Computed values

Task: estimate the r²SCAN result for TaNb12Au3 (space group Pmmm).
Answer: L* (CIELAB colour) 84, a* (CIELAB colour) 0.00, CIE b* 2 and metric chroma C*ab 2

Task: estimate the r²SCAN result for Zr3Ti3Ga2Si (space group P-62m).
Answer: abs(CQ) for Ti 12.3 MHz, frequency of the uppermost Ti NQR line 2.57 MHz, principal component of the electric field gradient at the gallium site 6.33 ×10²¹ V/m², gallium electric field gradient (EFG) asymmetry parameter 0.02, abs(CQ) for Ga 26.2 MHz and frequency of the uppermost Ga NQR line 13.1 MHz